r2SCAN-D4/SMD//B3LYP-D4 run on the aqueous oxidation of the Si-Ge bond of SiH(OH)2-GeH3 (a cluster model of SiGe) by H2SO5, 3 further explicit waters, etchant at 1 mol/L, its parts already together, multistep oxidation (remark: this method missed its lab check; in ωB97M-V/SMD it lies below a neighboring minimum, so is no barrier from that side) finished: free energy of the hydrogen-transfer transition state TS2 with respect to the isolated reactants at 25 °C = 32.5 kJ/mol
LC-ωPBE-D3(BJ)/SMD//B3LYP-D4 run on water-induced Ge–Ge bond scission in the GeH2(GeH3)-GeH3 cluster model of germanium in aqueous solution, 4 further explicit waters, in pure water, direct path with no adduct (remark: this method missed its lab check; in ωB97M-V/SMD it lies below a neighboring minimum, so is no barrier from that side) finished: free energy of the hydrogen-transfer transition state TS2 with respect to the isolated reactants at 25 °C = 168.3 kJ/mol
PBE0-D3(BJ)/SMD//B3LYP-D4 run on the aqueous cleavage of the Si-Cl bond of SiH(SiH3)2-Cl (a cluster model of silicon after a halogen's etch) by F⁻, 3 further explicit waters, etchant at 1 mol/L, associative path (remark: this method missed its lab check; no saddle was found, so a constrained structure stands in for it) finished: Gibbs energy at 25 °C of the second transition state, where the silicon–chlorine bond breaks, referenced to infinitely separated reactants = -19.7 kJ/mol
r2SCAN-D4/SMD//B3LYP-D4 run on aqueous cleavage of the Ge-O bond of GeH2(GeH3)-OH (a cluster model of germanium) by F⁻, 3 further explicit waters, etchant at 1 mol/L, associative path (remark: this method missed its lab check; no saddle was found, so a constrained structure stands in for it; in ωB97M-V/SMD it lies below a neighboring minimum, so is no barrier from that side) finished: Gibbs energy at 25 °C of the second transition state, where the germanium–oxygen bond breaks, referenced to infinitely separated reactants = 76.2 kJ/mol
LC-ωPBE-D3(BJ)/SMD//B3LYP-D4 run on aqueous cleavage of the Si-O bond of Si(SiH3)3-OH (a cluster model of silicon) by F⁻, 3 further explicit waters, etchant at 1 mol/L, associative path (remark: this method missed its lab check; in ωB97M-V/SMD it lies below a neighboring minimum, so is no barrier from that side) finished: Gibbs free energy ΔG at 25 °C of the second transition state, involving cleavage of the Si–O bond and 2 hydrogen transfers, referenced to infinitely separated reactants = 88.2 kJ/mol
ωB97M-V/C-PCM//B3LYP-D4 run on the aqueous cleavage of the Si-H bond of Si(SiH3)2(OH)-H (a cluster model of silicon) by water (helped by NH3), 3 further explicit waters, etchant at 1 mol/L, associative path (remark: this method missed its lab check; no saddle was found, so a constrained structure stands in for it) finished: Gibbs energy at 25 °C of the second transition state, where the silicon–hydrogen bond breaks, referenced to infinitely separated reactants = 79.4 kJ/mol
ωB97M-V/SMD//B3LYP-D4 run on aqueous-phase scission of the indium–oxygen bond in InF2(H2O)-OIn(OH)2(H2O) (a molecular model for In2O3) by H2O2 (whose oxygen–oxygen bond stays intact), 3 further explicit waters, etchant at 1 mol/L, a path on which the metal first binds the new group (remark: this method missed its lab check; in ωB97M-V/SMD it lies below a neighboring minimum, so is no barrier from that side; includes the metal's uptake of water; the metal may hold too few waters; forms with a further bridge, which can be much lower, were left out) finished: free energy of the hydrogen-transfer transition state TS2 with respect to the isolated reactants at 25 °C = -70.9 kJ/mol
ωB97M-V/SMD//B3LYP-D4 run on wet step in which aqueous HF2⁻ breaks the Sn-O bond of Sn(CH3)2(OH)-OSn(OH)2CH3 (tin-oxo resist cluster model), 3 further explicit waters, etchant at 1 mol/L, a path on which the metal first binds the new group (remark: this method missed its lab check; no saddle was found, so a constrained structure stands in for it; includes the metal's uptake of water; the metal may hold too few waters; forms with a further bridge, which can be much lower, were left out) finished: Gibbs free energy change ΔG on going from the separated reactants to the second TS (Sn–F bond formation) at 25 °C = -5.6 kJ/mol, fourth transition-state free energy with respect to infinitely separated reactants (tin–oxygen bond cleavage, 25 °C) = -8.3 kJ/mol
LC-ωPBE-D3(BJ)/SMD//B3LYP-D4 run on aqueous Si(OH)3-F + H2O reaction (Si-F cleavage), 4 further explicit waters, in pure water, associative path (remark: this method missed its lab check; in ωB97M-V/SMD it lies below a neighboring minimum, so is no barrier from that side) finished: free energy of the hydrogen-transfer transition state TS2 with respect to the isolated reactants at 25 °C = 38.4 kJ/mol
r2SCAN-D4/SMD//B3LYP-D4 run on In-As hydrolysis step in acidic wet etching of InAs (modeled by the In(OH)2(H2O)-AsH2 cluster) with aqueous H3O⁺, 1 further explicit water, etchant at 1 mol/L, hydrolysis (remark: this method missed its lab check; in ωB97M-V/SMD it lies below a neighboring minimum, so is no barrier from that side; includes the metal's uptake of water; the metal may hold too few waters; with so few waters the separated reactants lie too high, so the etchant seems too reactive) finished: Gibbs energy at 25 °C of the second transition state, where the indium–arsenic bond breaks, referenced to infinitely separated reactants = 11.4 kJ/mol